DFT results

monoclinic Y4Pt4Ga (No. 12) was studied in SevenNet-0 (machine-learned potential), where its enthalpy of formation equals -1.20 eV atom⁻¹.